Calculated properties

Crystal & Symmetry & System & Method & Remark & Result \\
\hline
tetragonal CdPdAu$_{6}$ & I4/mmm, no. 139 & - & r²SCAN & - & near-Fermi-level density of states (DOS, window half-width ≈ 0.2 eV) 0.322 states/eV per atom \\
YNiAl & P-62m & - & HSE06 & - & near-Fermi-level density of states (DOS, window half-width ≈ 0.2 eV) 0.614 states/eV per atom \\
LaAlTa2O8 & Imm2 & - & MACE-MPA-0 (machine-learned potential) & - & arithmetic mean of the Voigt and Reuss shear moduli 47.99 GPa; VRH Young's modulus 129.8 GPa; Poisson's ratio (Hill) 0.352; longitudinal sound speed in the polycrystalline material 5.577 km s⁻¹; speed of sound (shear waves, polycrystal) 2.665 km s⁻¹; Debye temperature Θ$_{D}$ from the average sound velocity 375.4 K \\
orthorhombic Sc$_{2}$InAlN$_{4}$ & Cmmm, no. 65 & - & r²SCAN & - & calculated E$_{g}$ (direct) 1.335 eV \\
hexagonal LaGaAl & P6$_{3}$/mmc, no. 194 & - & optPBE-vdW & - & elastic stiffness constant C$_{33}$ 91.75 GPa; elastic stiffness constant C$_{44}$ 51.58 GPa; Poisson's ratio (Hill) 0.194; longitudinal sound speed in the polycrystalline material 4.974 km s⁻¹; speed of sound (shear waves, polycrystal) 3.066 km s⁻¹; Debye temperature Θ$_{D}$ from the average sound velocity 344.8 K \\
tetragonal LiCuIn$_{2}$Te$_{4}$ & I-42m, no. 121 & - & r²SCAN+D3(BJ)-ATM & - & ΔE$_{f}$ -0.55 eV per atom \\
monoclinic SrPb$_{5}$Se$_{6}$ & C2/m, no. 12 & at 1.5 gigapascals & r²SCAN & - & lowest optical phonon frequency at Γ (imaginary shown as negative) 48.11 cm^-1 \\
CeAu2Al & Fm-3m & - & LDA & doubtful: the average over energy may be far from the value at the Fermi level itself, and can even change the other way & near-Fermi-level density of states (DOS, window half-width ≈ 0.2 eV) 1.464 states/eV per atom \\